Simulation summary

1. orthorhombic barium pyrophosphate(101) slab, Ba termination above BaO2 and PO3, from the bulk band edges: r²SCAN electron affinity (EA) -1.53 eV
2. BiSbSe3(103) slab (No. 62), Se (out of BiSbSe) termination above Sb, Se, Bi, Se and Se, from the bulk band edges: HSE electron affinity (EA) 4.18 eV
3. cordierite (Mg2Al4Si5O18), (111) face, a half-occupied layer of O termination above O, from the bulk band edges: r²SCAN electron affinity (EA) 2.62 eV
4. NiMnF6(01-12) slab (No. 148), F termination above 2 F, from the bulk band edges: r2SCAN+U electron affinity (EA) 6.88 eV
5. Ga4SbAs3 (P-43m), (110) surface, ending in Ga2SbAs over Ga2As2, from the bulk band edges: r2SCAN+rVV10 electron affinity (EA) 4.50 eV
6. FeGaF6(01-12) slab (No. 148), a half-occupied layer of F termination above 2 F, FeGa, 2 F and 2 F, from the bulk band edges: r2SCAN+U electron affinity (EA) 6.92 eV
7. wurtz-stannite Cu2FeSiS4(120) slab, CuS termination above FeS and CuS, from the bulk band edges: r²SCAN electron affinity (EA) 4.20 eV
8. Zn2VO(PO4)2 (I4cm), (310) surface, ending in O over O, O and ZnOP, from the bulk band edges: HSE electron affinity (EA) 3.89 eV
9. MgZnO2(100) slab (No. 33), MgZnO2 termination above MgZnO2, from the bulk band edges: HSE electron affinity (EA) 2.99 eV
10. AuPS4(110) slab (No. 2), S termination above S and S, from the bulk band edges: r2SCAN+rVV10 electron affinity (EA) 4.80 eV
11. Sr2MgBiSb(010) slab (No. 36), Sr termination above Sb, from the bulk band edges: HSE electron affinity (EA) 2.02 eV
12. CaB2O(OH)6·2H2O(001) slab (No. 2), H termination above H, O (out of OH), H, H (out of OH) and O, from the bulk band edges: HSE electron affinity (EA) 0.12 eV
13. Ba3Mn2IrO9 (R-3m), (10-14) surface, ending in half a plane of O over Ba, from the bulk band edges: r²SCAN electron affinity (EA) 3.60 eV
14. SrBi2Ta2O9 (Aea2), (010) surface, ending in half a plane of O over Ta, from the bulk band edges: r²SCAN electron affinity (EA) 5.89 eV; vs measured: SrBi2Ta2O9 (Cmc21): electron affinity = 3.4 eV (film, XPS)
15. barium cadmium tantalate(0001) slab (No. 164), a half-occupied layer of Cd termination above Ba, from the bulk band edges: r²SCAN electron affinity (EA) 0.06 eV
16. C10H12MnN2O6(100) slab (No. 15), a half-occupied layer of H termination above H, from the bulk band edges: r2SCAN+rVV10 electron affinity (EA) 0.98 eV
17. Fe4O5(001) slab (No. 63), Fe termination above O and FeO, from the bulk band edges: HSE electron affinity (EA) 4.29 eV
18. ZnSn2O5 (Cmcm), (001) surface, ending in O over SnO, from the bulk band edges: r²SCAN electron affinity (EA) 5.09 eV
19. Ba4Si2Te5Se3(100) slab (No. 1), Te (out of TeSe) termination above Ba2SiTe2, from the bulk band edges: r2SCAN+rVV10 electron affinity (EA) 3.73 eV
20. Bi3ScSe6(10-1) slab (No. 11), Bi (out of BiSe) termination above Se (out of BiSe) and Se, from the bulk band edges: r2SCAN+rVV10 electron affinity (EA) 3.68 eV
21. lithium closo-decaborate(10-11) slab (No. 181), H (out of BH4) termination above a half-occupied layer of H, B, LiH, BH3 (out of BH4) and B, from the bulk band edges: r²SCAN electron affinity (EA) 1.57 eV
22. Zn2GeSiN4 (P21), (10-1) surface, ending in N (out of ZnN) over Zn (out of ZnN) and Zn, from the bulk band edges: r²SCAN electron affinity (EA) 3.54 eV
23. HfSi2O6(100) slab (No. 15), 2 O termination above Si and O, from the bulk band edges: r²SCAN electron affinity (EA) 2.56 eV
24. Mg2ZnTe3(010) slab (No. 9), MgZnTe2 termination above MgTe, from the bulk band edges: r2SCAN+rVV10 electron affinity (EA) 3.32 eV
25. RuOF2(001) slab (No. 71), F termination above RuO, from the bulk band edges: r2SCAN+rVV10 electron affinity (EA) 6.17 eV
26. strontium stannate(011) slab (No. 74), a half-occupied layer of O termination above Sr, from the bulk band edges: r²SCAN electron affinity (EA) 2.70 eV
27. SrNb8O14 (Pbam), (110) surface, ending in half a plane of Sr2O2 over Nb, from the bulk band edges: HSE electron affinity (EA) 3.34 eV
28. Ga8BiAs7 (F-43m), (110) surface, ending in Ga over Ga2As4, from the bulk band edges: r²SCAN electron affinity (EA) 4.58 eV
29. T-yttrium tantalate(101) slab (No. 88), O termination above Y, from the bulk band edges: r²SCAN electron affinity (EA) 0.80 eV
30. V2P4S13(001) slab (No. 2), P termination above S and 2 S, from the bulk band edges: HSE electron affinity (EA) 4.21 eV
31. Ge4Te3S (P2/c), (10-1) surface, ending in Ge4Te3S over Ge4Te3S, from the bulk band edges: HSE electron affinity (EA) 3.60 eV
32. Li3Sr2NbN4(001) slab (No. 58), 2 Li (out of Li2SrN2) termination above SrN2 (out of Li2SrN2) and Li2Sr2Nb2N4, from the bulk band edges: r²SCAN electron affinity (EA) 0.42 eV